First-principles data

With RPBE//rev-vdW-DF2, we obtain for H2 adsorbed on Mo(110) precovered with 1.8 CH2CHCH2 per nm² (1.12 nm² cell) (remark: the same calculation in rev-vdW-DF2 missed its lab check on clean surfaces; it may split as it lands) an adsorption energy penalty vs. the clean surface (positive = weaker binding) of 0.04 eV.

With optB88-vdW//rev-vdW-DF2, we obtain for Ru(Me-amd)2(CO)2 adsorbed on Ru(10-15) precovered with 5.9 CO per nm² (1.69 nm² cell, Me-amd: N,N'-dimethylacetamidinate) (remark: the same calculation in rev-vdW-DF2 missed its lab check on clean surfaces; an adsorbed state may be short-lived) an adsorption energy penalty vs. the clean surface (positive = weaker binding) of 0.60 eV.